Computed values

rhombohedral YOF [R-3m], Ni on Y's site; DD-RSH-CAM; Ni–F nearest-neighbour bond length for charge +2 1.99 Å; nickel displacement from the lattice site in the +2 charge state 0.63 Å; Ni–O nearest-neighbour bond length for charge 0 1.86 Å; nickel displacement from the lattice site in the 0 charge state 0.66 Å; Ni–O nearest-neighbour bond length for charge -1 2.00 Å; nickel displacement from the lattice site in the -1 charge state 0.48 Å